DFT results

| Crystal | Symmetry | Case | Functional | Remark | Result |
|---|---|---|---|---|---|
| (0001) hexagonal Ba<sub>3</sub>RuN<sub>3</sub> surface | P6<sub>3</sub>/m, No. 176 | 10.9 Å slab | GGA-PBEsol | doubtful: the gap is so narrow that the bands may be crossed or inverted | calculated band gap 0.0 eV |
| (110) tetragonal Ti<sub>5</sub>WMn<sub>4</sub> surface | P4/mmm, No. 123 | 8.4 Å slab | r2SCAN meta-GGA | doubtful | net magnetic moment μ 0.5 μB/atom |